First-principles data

LAK on r2SCAN geometries run on amorphous 4:1:1 indium-gallium-zinc oxide, In atom (bonded to 6 O; 3.81 Å from the defect) at an O vacancy (charge +2; the missing O was bonded to 3 In and 1 Zn; nearest metals In at 2.4 Å, In at 2.6 Å, Zn at 2.6 Å, In at 2.7 Å and In at 3.3 Å) (remark: such values missed their lab check, which had only other elements; a learned potential made the glass) finished: ¹¹⁵In quadrupolar coupling constant C_Q = 126 MHz